First-principles data

## ordered CuS0.5Se0.5 (P3m1)
PET-MAD-S 1.6 (machine-learned potential) results
formation energy: -0.2 eV/atom

## F6Hf3MnO4 (Fm-3m)
PBE+U results
formation energy: -3.8 eV/atom

## AgFInN (P3m1)
PET-MAD-S 1.6 (machine-learned potential) results
remark: doubtful: it includes the strain energy of another functional's geometry
formation energy: -0.1 eV/atom

## Sn2Si3Ge5 (Imm2)
SevenNet-0 (machine-learned potential) results
formation energy: 0.0 eV/atom

## NaAg7O4 (R-3m)
GGA-PBE results
remark: doubtful: it includes the strain energy of another functional's geometry
formation energy: -0.2 eV/atom

## C5Ta3Ti2 (C2/m)
r²SCAN results
formation energy: -0.9 eV/atom

## Mn2S3 (R-3c)
revTPSS results
remark: doubtful: it includes the strain energy of another functional's geometry
formation energy: -0.6 eV/atom

## Al4P3Sb (Amm2)
GGA-PBE results
formation energy: -0.5 eV/atom

## ScZnInO4 (R3m)
GGA-PBE results
formation energy: -2.2 eV/atom

## CoMnSn (P6_3/mmc)
PET-OMat-S (machine-learned potential) results
formation energy: 0.0 eV/atom

## Cl2CuF2Ga (P4mm)
SevenNet-l3i5 (machine-learned potential) results
remark: doubtful: it includes the strain energy of another functional's geometry
formation energy: -1.3 eV/atom

## MgZnGa4O8 (F-43m)
GGA-PBE results
formation energy: -2.0 eV/atom

## Er2GeFe2S7 (P-421m)
GGA-PBE results
formation energy: -1.2 eV/atom

## ordered Sn0.625Ge0.125Si0.25 (Cm)
r2SCAN+D3(BJ) results
remark: doubtful: it includes the strain energy of another functional's geometry
formation energy: 0.1 eV/atom

## Al8C3Si3 (C2/m)
SevenNet-0 (machine-learned potential) results
remark: doubtful: it relaxed to a cell whose proportions differ from the given one's by over 8%
formation energy: 0.1 eV/atom

## ordered SnS0.5Se0.5 (R-3m)
DFT-LDA results
remark: doubtful: it includes the strain energy of another functional's geometry
formation energy: -0.5 eV/atom